Simulation summary

Immm Li2PdO2(001) on P3121 GeO2(10-10)
functional: r2SCAN+rVV10 with HSE06 band edges
valence offset (film less substrate): 3.59 eV
conduction offset (film less substrate): 1.36 eV